Ni1 Se5 Y2 Zn1 [P63/mmc] by r2SCAN+rVV10 -> net magnetization 0.00 Bohr magnetons per atom
Co1 Ga6 Mn1 [Cmmm] by r2SCAN -> net magnetization 0.00 Bohr magnetons per atom
Au4 Hf3 In5 [P-43m] by r2SCAN -> net magnetization 0.00 Bohr magnetons per atom
dinickel boride (Ni2B) [I4/mcm] by r2SCAN -> net magnetization 0.00 Bohr magnetons per atom